Computed values

According to r2SCAN shifted to the HSE06 gap, NaS₂ [I4̄2d] has an ordinary index n_o at 589 nm (E ⊥ c) of 2.31 and a n_c(589 nm) of 2.04.
According to r2SCAN shifted to the HSE06 gap, KPtAgH₆ [P312] has an ordinary index n_o at 589 nm (E ⊥ c) of 2.15 and a n_c(589 nm) of 1.86.
At the r2SCAN+rVV10 shifted to the HSE06 gap level, Cs₂ZnCrS₄ [Fddd] shows a refractive index at 589 nm for light polarized along a of 2.40, a refractive index for 589 nm light polarised parallel to the b-axis of 2.22 and a n_c(589 nm) of 2.20.
According to r2SCAN+rVV10 shifted to the HSE06 gap, K₈Sb₂Se [Immm] has a refractive index at 589 nm for light polarized along a of 2.65, a refractive index for 589 nm light polarised parallel to the b-axis of 2.79 and a n_c(589 nm) of 2.89.
At the r2SCAN shifted to the HSE06 gap + SOC level, FrPb2F5 [I4/mmm] shows an ordinary index n_o at 589 nm (E ⊥ c) of 1.92 and a n_c(589 nm) of 1.84.
At the r2SCAN shifted to the HSE06 gap level, Dy₂SnS₅ [Pbam] shows a refractive index at 589 nm for light polarized along a of 3.34, a refractive index for 589 nm light polarised parallel to the b-axis of 3.33 and a n_c(589 nm) of 3.11.
According to r2SCAN shifted to the HSE06 gap + SOC, Ca₃BiP [P4/mbm] has an ordinary index n_o at 589 nm (E ⊥ c) of 3.97 and a n_c(589 nm) of 4.12.
At the r2SCAN+rVV10 shifted to the HSE06 gap level, Ba₃Ta₂S₈ [R3̄m] shows an ordinary index n_o at 589 nm (E ⊥ c) of 2.54 and a n_c(589 nm) of 2.51.
At the r2SCAN shifted to the HSE06 gap level, Ag₃Bi₃GeS₈ [R3̄m] shows an ordinary index n_o at 589 nm (E ⊥ c) of 4.07 and a n_c(589 nm) of 3.68.
At the r2SCAN+rVV10 shifted to the HSE06 gap level, C16H13BrO [P-1] shows a refractive index at 589 nm in a direction 8° from the b axis of 1.61, a refractive index at 589 nm in a direction 5° from the a axis of 1.94 and an index of refraction at 589 nm almost perpendicular to the ab-plane of 2.31.
According to r2SCAN+rVV10 shifted to the HSE06 gap, Rb₂Pt₃Se₄ [Fmmm] has a refractive index at 589 nm for light polarized along a of 2.96, a refractive index for 589 nm light polarised parallel to the b-axis of 3.04 and a n_c(589 nm) of 3.36.
According to r2SCAN+rVV10 shifted to the HSE06 gap, ordered Cs₂Rb₀.₅K₀.₅As [P6̄m2] has an ordinary index n_o at 589 nm (E ⊥ c) of 2.10 and a n_c(589 nm) of 2.45.